Calculated properties

Compound; System; Theory; Remark; Adsorption energy, negative when adsorption is favourable [eV]
RuCp2 adsorbed on bare β-Si3N4(10-10); molecular adsorbate, areal density 0.76 nm⁻²; RPBE-D3//r2SCAN+rVV10; not checked against measurements; -1.88